PBEsol + Landauer transport gives the Ni-decorated Σ9 (221)[1-10] symmetric tilt grain boundary in fcc Rh (substituting for Rh, 1.15 solute atoms per nm²) (remark: the same calculation in r2SCAN missed its lab check on pure metals' clean boundaries; what a magnetic solute adds depends strongly on the functional; the functionals differ on the solute's moment; may not be converged; its magnetic state is unsure) a specific resistance added to the clean boundary's of 0.020 fΩ m², a specific resistance of 0.428 fΩ m², a mean electron reflection probability of 49.0 % and a Landauer conductance per area of 1.145 ×10¹⁵ S/m².
LAK + Landauer transport gives tungsten at the Σ3 (111) coherent twin boundary with a [1-10] tilt axis in fcc iridium (substituting for Ir, 5.21 solute atoms per nm²) (remark: the same calculation in r2SCAN missed its lab check on pure metals' clean boundaries; may not be converged) a specific resistance added to the clean boundary's of 0.347 fΩ m², a specific resistance of 0.446 fΩ m², a mean electron reflection probability of 45.4 % and a Landauer conductance per area of 1.016 ×10¹⁵ S/m².
r²SCAN + Landauer transport predicts that Mg impurity at the bcc W Σ9 (114)[1-10] symmetric tilt GB (substituting for W, 1.17 solute atoms per nm²) (remark: this method missed its lab check on pure metals' clean boundaries; may not be converged) has a specific resistance added to the clean boundary's of 0.060 fΩ m², a specific resistance of 1.38 fΩ m², a mean electron reflection probability of 54.5 % and a Landauer conductance per area of 0.3953 ×10¹⁵ S/m².
r²SCAN + Landauer transport gives the Σ27 (115)[1-10] symmetric tilt GB in fcc Cu containing Ru (substituting for Cu, 3.01 solute atoms per nm²) (remark: this method missed its lab check on pure metals' clean boundaries; may depend on the cell's size; may not be converged) a specific resistance added to the clean boundary's of 0.193 fΩ m², a specific resistance of 0.315 fΩ m², a mean electron reflection probability of 26.2 % and a Landauer conductance per area of 0.8331 ×10¹⁵ S/m².
PBEsol + Landauer transport gives tantalum replacing aluminum at a Σ9 (221)/[1-10] symmetrical tilt grain boundary in NiAl with the CsCl structure (1.35 solute atoms per nm²) (remark: the same calculation in r2SCAN missed its lab check on pure metals' clean boundaries; a lower structure may exist; may not be converged) a specific resistance added to the clean boundary's of 0.050 fΩ m², a specific resistance of 1.11 fΩ m², a mean electron reflection probability of 54.2 % and a Landauer conductance per area of 0.4870 ×10¹⁵ S/m².
r²SCAN + Landauer transport gives Mn on the Ni site at the (111) twin boundary in MnP-type NiSi (0.88 solute atoms per nm²) (remark: this method missed its lab check on pure metals' clean boundaries; what a magnetic solute adds depends strongly on the functional; may not be converged) a specific resistance added to the clean boundary's of 0.070 fΩ m², a specific resistance of 1.62 fΩ m², a mean electron reflection probability of 49.8 % and a Landauer conductance per area of 0.3071 ×10¹⁵ S/m².
PBEsol + Landauer transport predicts that W substituting for Cu at the (112)[1-10] symmetric tilt grain boundary in θ-CuAl2 (1.21 solute atoms per nm²) (remark: the same calculation in r2SCAN missed its lab check on pure metals' clean boundaries; may include another fault beside the boundary; a lower structure may exist; may not be converged) has a specific resistance added to the clean boundary's of 0.327 fΩ m², a specific resistance of 0.843 fΩ m², a mean electron reflection probability of 46.4 % and a Landauer conductance per area of 0.5506 ×10¹⁵ S/m².
r²SCAN + Landauer transport predicts that Sc solute at the bcc Mo Σ7 (321)[-111] STGB (substituting for Mo, 2.69 solute atoms per nm²) (remark: this method missed its lab check on pure metals' clean boundaries; the solute changed the boundary's structure; may not be converged) has a specific resistance added to the clean boundary's of 0.162 fΩ m², a specific resistance of 0.928 fΩ m², a mean electron reflection probability of 52.5 % and a Landauer conductance per area of 0.5655 ×10¹⁵ S/m².
r²SCAN + Landauer transport predicts that Cu on the Si site at the Σ3 (112)[1-10] symmetric tilt GB in CaF₂-type CoSi2 (2.89 solute atoms per nm²) (remark: this method missed its lab check on pure metals' clean boundaries; may not be converged) has a specific resistance added to the clean boundary's of -0.010 fΩ m², a specific resistance of 1.70 fΩ m², a mean electron reflection probability of 58.0 % and a Landauer conductance per area of 0.3407 ×10¹⁵ S/m².
LAK + Landauer transport gives Sn at the (11-24)[1-100] symmetric tilt grain boundary in hcp Ru (substituting for Ru, 3.1 solute atoms per nm²) (remark: the same calculation in r2SCAN missed its lab check on pure metals' clean boundaries; may not be converged) a specific resistance added to the clean boundary's of 0.026 fΩ m², a specific resistance of 0.775 fΩ m², a mean electron reflection probability of 57.8 % and a Landauer conductance per area of 0.7458 ×10¹⁵ S/m².
PBEsol + Landauer transport gives the fcc Al Σ11 (113)[1-10] symmetric tilt GB with Zn at the boundary (substituting for Al, 1.08 solute atoms per nm²) (remark: the same calculation in r2SCAN missed its lab check on pure metals' clean boundaries; may not be converged) a specific resistance added to the clean boundary's of 0.009 fΩ m², a specific resistance of 0.299 fΩ m², a mean electron reflection probability of 31.2 % and a Landauer conductance per area of 1.043 ×10¹⁵ S/m².